Computed values

When RhGa2Sn in Cmcm is calculated with r2SCAN, the electric field gradient Vzz at Sn is 26.1 ×10²¹ V/m² and the Sn quadrupolar asymmetry parameter ηQ is 0.72.